Computed values

At the r²SCAN + Landauer transport level, Co on the Al site at the Σ11 (113)[11̄0] symmetric tilt GB in L1_2 Al₃Sc (solute coverage of 0.9 nm⁻²) (remark: this method missed its lab check on pure metals' clean boundaries; the solute hardly binds there; the solute's site lies off the boundary plane; what a magnetic solute adds depends strongly on the functional; the functionals differ on the solute's moment; may not be converged) shows a change in specific resistance relative to the clean grain boundary of 0.030 fΩ m², a Sharvin-corrected specific resistance of 1.77 fΩ m², a mean electron reflection probability of 50.3 % and a ballistic Landauer conductance per unit area of 0.2841 ×10¹⁵ S/m².